DFT results

Task: estimate the DFT-PBEsol result for a neutral yttrium vacancy in YPt2Pd (P4/mmm, No. 123) (32-atom cell).
Answer: DOS near EF (about ±0.4 eV) 0.808 states/eV per atom